Zr on Ge's site in Ge4SeS3 (P-1) (an ordered alloy, on the 2i site with 2 S + 1 Se neighbours at a mean 2.48 Å) was studied in r2SCAN+rVV10 (remark: this charge state isn't settled), where its distance from the Zr atom to its nearest neighbour, S (charge 0) equals 2.58 Å and its displacement of the Zr atom from the lattice site (charge 0) equals 0.45 Å.